At the r²SCAN ΔSCF on r²SCAN+rVV10 geometries level, a Mg atom (in C5H5MgO3; bonded to C, and to 3 O of the surface) of the adsorbed product of the step O-Mg(C5H5)* + O3 → O-Mg(C5H5O3)* (earlier: MgCp2 binds at O-H and loses Cp as CpH) on hydroxyl-terminated MgO(111) with 13.1 bridging OH groups per square nanometer (at a coverage of 1.09/nm²) (remark: not checked against measurements; the product may have lower forms) shows a ΔBE of Mg 2p3/2 vs. 10-fold C-coordinated Mg in gas-phase Mg(C5H5)2 of -4.50 eV, an initial-state part of the Mg 2p3/2 shift (relative to Mg bonded to 10 C in gaseous MgCp2) of -3.68 eV and a final-state (screening) part of the Mg 2p3/2 shift (relative to Mg bonded to 10 C in gaseous MgCp2) of -0.82 eV.
At the PBEsol ΔSCF on r²SCAN+rVV10 geometries level, a Mg atom (bonded to 3 O of the surface) of the adsorbed product of the step O-H* + O-Mg(C5H5)* → (O)2Mg* + CpH (earlier: MgCp2 binds at O-H and loses Cp as CpH) on hydroxyl-covered (0001) face of alpha-Al<sub>2</sub>O<sub>3</sub> bearing 15.3 bridged OH groups per square nanometre (at a coverage of 0.73/nm²) (remark: not checked against measurements; the product may have lower forms) shows a ΔBE of Mg 2p3/2 vs. 10-fold C-coordinated Mg in gas-phase Mg(C5H5)2 of -2.66 eV.